DFT results

formula	system	method	remark	result
a free-standing (001) film of 2 cation layers cut from polar orthorhombic (Pca21) HfO2	polar axis c, with 2 H2O taken up on each face per 26 Å² cell, faces named by its polarization as cut	r2SCAN+rVV10	not checked against measurements; the film left that phase as it relaxed, and what it became depends on the search	slab energy in excess of the bulk crystal and free H2O at 0 K, divided by the total area of both surfaces -0.187 J m-2; energy above the monoclinic bulk (space group P21/c), with H2O referenced to the free molecule at 0 K -108.3 meV per cation
polar o-phase (Pca21) Hf0.5Zr0.5O2 (001) film with 6 layers of metal ions and vacuum on both sides	polar axis c, Hf and Zr in alternate planes, with 1 × (O replaced by NH) on each face per 26 Å² cell, faces named by its polarization as cut	one-shot HSE06 on r2SCAN+rVV10 orbitals and geometries	not checked against measurements; the film left that phase as it relaxed, and what it became depends on the search	slab excess energy over the bulk crystal and isolated NH3 and H2O at 0 K, divided by the combined area of both faces 1.976 J m-2; relative energy (references: monoclinic P21/c bulk, free NH3 and free H2O, 0 K) 610.4 meV per cation